Calculated properties

We ran HSE06 on Mg3ZnGe4As8 [P1] and found that its energy of formation is -0.31 eV per atom.
We ran PET-OMat-S (machine-learned potential) on HfZr2MoN4 [P3m1] and found that its volume is 11.4 Å³ per atom.